## Mg30CoHfO32 (space group P4/mmm)
r²SCAN+U results
first-neighbor distance r(Mg–O): 2.01 Å
first-neighbor distance r(Hf–O): 2.13 Å
first-neighbor distance r(Co–O): 2.22 Å

## barium palladium scandium selenide (BaPdScSe₃) (space group Pnma)
r²SCAN+rVV10 results
first-neighbor distance r(Pd–Se): 2.47 Å
first-neighbor distance r(Sc–Se): 2.69 Å
first-neighbor distance r(Ba–Se): 3.20 Å

## zirconium cobalt germanide (Zr₃Co₂Ge₄) (space group C2/m)
DFT (r2SCAN) results
first-neighbor distance r(Co–Ge): 2.31 Å
first-neighbor distance r(Zr–Co): 2.75 Å
first-neighbor distance r(Zr–Ge): 2.80 Å

## scandium hafnium indium carbide (Sc₂HfInC) (space group P4/mmm)
DFT (r2SCAN) results
first-neighbor distance r(Hf–C): 2.26 Å
first-neighbor distance r(Sc–C): 2.26 Å
first-neighbor distance r(Sc–In): 3.19 Å

## C₂₀H₁₈F₄N₂NiO₆ (space group P1̄)
r²SCAN+rVV10 results
first-neighbor distance r(Ni–O): 2.06 Å

## barium palladium gallium germanide (Ba₂Pd₄GaGe₃) (space group P4̄m2)
DFT (r2SCAN) results
first-neighbor distance r(Pd–Ge): 2.56 Å
first-neighbor distance r(Pd–Ga): 2.60 Å
first-neighbor distance r(Ba–Ga): 3.42 Å

## V12CoSi3 (space group Pmmm)
DFT (r2SCAN) results
minimum V–V interatomic distance: 2.18 Å
first-neighbor distance r(V–Co): 2.57 Å
first-neighbor distance r(V–Si): 2.57 Å

## Ba2Ir2In3Sn (space group Cm)
DFT (r2SCAN) results
first-neighbor distance r(Ir–Sn): 2.74 Å
first-neighbor distance r(Ir–In): 2.76 Å
first-neighbor distance r(Ba–Ir): 3.17 Å

## rubidium plutonium vanadium chloride (RbPuVCl₆) (space group P3̄1c)
r²SCAN+U results
first-neighbor distance r(V–Cl): 2.52 Å
first-neighbor distance r(Pu–Cl): 2.74 Å
first-neighbor distance r(Rb–Cl): 3.30 Å

## Rb₃Mn₂Br₂Cl₅ (space group I4/mmm)
r²SCAN+U+rVV10 results
first-neighbor distance r(Mn–Cl): 2.52 Å
first-neighbor distance r(Mn–Br): 2.66 Å
first-neighbor distance r(Rb–Br): 3.41 Å
first-neighbor distance r(Rb–Cl): 3.41 Å

## Ba₆IrAu₃ intermetallic (space group P2₁/c)
DFT (r2SCAN) results
first-neighbor distance r(Ba–Ir): 2.99 Å
first-neighbor distance r(Ba–Au): 3.23 Å

## LaAgI4 (space group C2/m)
r²SCAN+rVV10 results
first-neighbor distance r(Ag–I): 3.05 Å
first-neighbor distance r(La–I): 3.13 Å